Calculated properties

formula, symmetry, system, method, remark, result
Ta4N5, No. 87, "tin impurity atoms dissolved, chemical-potential range limited by precipitation of the pure elements or by vacancies forming spontaneously, without other compounds as competing phases", RPBE on r²SCAN geometries, not checked against measurements, "equilibrium interstitial diffusion activation energy Q in the Ta-rich limit, measured from its lowest-energy site 5.22 eV; equilibrium interstitial diffusion activation energy Q in the N-rich limit, measured from its lowest-energy site 6.78 eV"
Mo2C, Pbcn, "dissolved Ga, rich limits set by the pure elements or spontaneous vacancies, ignoring other compounds", optB86b-vdW on r²SCAN geometries, not checked against measurements, "equilibrium interstitial diffusion activation energy Q in the Mo-rich limit, measured from its lowest-energy site 3.93 eV; equilibrium interstitial diffusion activation energy Q in the C-rich limit, measured from its lowest-energy site 4.21 eV"
titanium disilicide, No. 70, "osmium impurity atoms dissolved, chemical-potential range limited by precipitation of the pure elements or by vacancies forming spontaneously, without other compounds as competing phases", optB86b-vdW on r²SCAN geometries, not checked against measurements, "equilibrium interstitial diffusion activation energy Q in the Ti-rich limit, measured from its lowest-energy site 2.55 eV; equilibrium interstitial diffusion activation energy Q in the Si-rich limit, measured from its lowest-energy site 4.12 eV"
Pd2Si, P-62m, "dissolved Os, rich limits set by the pure elements or spontaneous vacancies, ignoring other compounds", PBEsol on r²SCAN geometries, not checked against measurements; this route is in doubt, "equilibrium interstitial diffusion activation energy Q in the Pd-rich limit, measured from its lowest-energy site 2.82 eV; equilibrium interstitial diffusion activation energy Q in the Si-rich limit, measured from its lowest-energy site 3.96 eV"
molybdenum phosphide, No. 187, "germanium impurity atoms dissolved, chemical-potential range limited by precipitation of the pure elements or by vacancies forming spontaneously, without other compounds as competing phases", r2SCAN, not checked against measurements, "equilibrium interstitial diffusion activation energy Q in the Mo-rich limit, measured from its lowest-energy site 7.42 eV; equilibrium interstitial diffusion activation energy Q in the P-rich limit, measured from its lowest-energy site 6.01 eV"
niobium disilicide, No. 180, "nickel impurity atoms dissolved, chemical-potential range limited by precipitation of the pure elements or by vacancies forming spontaneously, without other compounds as competing phases", PBEsol on r²SCAN geometries, not checked against measurements, "equilibrium interstitial diffusion activation energy Q in the Nb-rich limit, measured from its lowest-energy site 2.99 eV; equilibrium interstitial diffusion activation energy Q in the Si-rich limit, measured from its lowest-energy site 2.74 eV"
zirconium carbide, No. 225, "cadmium impurity atoms dissolved, chemical-potential range limited by precipitation of the pure elements or by vacancies forming spontaneously, without other compounds as competing phases", RPBE on r²SCAN geometries, not checked against measurements, "equilibrium interstitial diffusion activation energy Q in the Zr-rich limit, measured from its lowest-energy site 6.63 eV; equilibrium interstitial diffusion activation energy Q in the C-rich limit, measured from its lowest-energy site 5.85 eV"
divanadium nitride, No. 162, "indium impurity atoms dissolved, chemical-potential range limited by precipitation of the pure elements or by vacancies forming spontaneously, without other compounds as competing phases", PBEsol on r²SCAN geometries, not checked against measurements, "equilibrium interstitial diffusion activation energy Q in the V-rich limit, measured from its lowest-energy site 5.48 eV; equilibrium interstitial diffusion activation energy Q in the N-rich limit, measured from its lowest-energy site 7.16 eV"
zirconium, No. 194, beryllium impurity atoms dissolved, optB86b-vdW on r²SCAN geometries, the same calculation in r2SCAN missed its lab check, "equilibrium interstitial diffusion activation energy Q, measured from its lowest-energy site 1.30 eV"
vanadium nitride, No. 187, "tantalum impurity atoms dissolved, chemical-potential range limited by precipitation of the pure elements or by vacancies forming spontaneously, without other compounds as competing phases", RPBE on r²SCAN geometries, not checked against measurements; this route is in doubt, "equilibrium interstitial diffusion activation energy Q in the V-rich limit, measured from its lowest-energy site 12.06 eV; equilibrium interstitial diffusion activation energy Q in the N-rich limit, measured from its lowest-energy site 14.01 eV"
Ni3Si, Pm-3m, "dissolved Pd, rich limits set by the pure elements or spontaneous vacancies, ignoring other compounds", optB86b-vdW on r²SCAN geometries, not checked against measurements, "equilibrium interstitial diffusion activation energy Q in the Ni-rich limit, measured from its lowest-energy site 4.40 eV; equilibrium interstitial diffusion activation energy Q in the Si-rich limit, measured from its lowest-energy site 5.00 eV"
titanium monosilicide, No. 62, "rhenium impurity atoms dissolved, chemical-potential range limited by precipitation of the pure elements or by vacancies forming spontaneously, without other compounds as competing phases", optB86b-vdW on r²SCAN geometries, not checked against measurements, "equilibrium interstitial diffusion activation energy Q in the Ti-rich limit, measured from its lowest-energy site 5.15 eV; equilibrium interstitial diffusion activation energy Q in the Si-rich limit, measured from its lowest-energy site 5.74 eV"
nickel disilicide, No. 225, "tantalum impurity atoms dissolved, chemical-potential range limited by precipitation of the pure elements or by vacancies forming spontaneously, without other compounds as competing phases", RPBE on r²SCAN geometries, not checked against measurements; this route is in doubt, "equilibrium interstitial diffusion activation energy Q in the Ni-rich limit, measured from its lowest-energy site 4.81 eV; equilibrium interstitial diffusion activation energy Q in the Si-rich limit, measured from its lowest-energy site 4.68 eV"
titanium, No. 194, ruthenium impurity atoms dissolved, optB86b-vdW on r²SCAN geometries, the same calculation in r2SCAN missed its lab check, "equilibrium interstitial diffusion activation energy Q, measured from its lowest-energy site 1.58 eV"
pentatitanium trisilicide, No. 193, "magnesium impurity atoms dissolved, chemical-potential range limited by precipitation of the pure elements or by vacancies forming spontaneously, without other compounds as competing phases", optB86b-vdW on r²SCAN geometries, not checked against measurements, "equilibrium interstitial diffusion activation energy Q in the Ti-rich limit, measured from its lowest-energy site 2.22 eV; equilibrium interstitial diffusion activation energy Q in the Si-rich limit, measured from its lowest-energy site 3.46 eV"
ruthenium monosilicide, No. 221, "manganese impurity atoms dissolved, chemical-potential range limited by precipitation of the pure elements or by vacancies forming spontaneously, without other compounds as competing phases", r2SCAN, not checked against measurements, "equilibrium interstitial diffusion activation energy Q in the Ru-rich limit, measured from its lowest-energy site 7.12 eV; equilibrium interstitial diffusion activation energy Q in the Si-rich limit, measured from its lowest-energy site 7.37 eV"